Computed values

Zn2SSe [Cm] / AM05 (remark: doubtful: it includes the strain energy of another functional's geometry) / total energy with respect to the Cm configuration with 44% unlike-atom pairs 1.096 meV atom⁻¹
Ga2AlP3 [Cm, no. 8], Cm order with 39% unlike pairs / PBEsol+D3(BJ) / total energy with respect to the Cm configuration with 44% unlike-atom pairs -0.317 meV atom⁻¹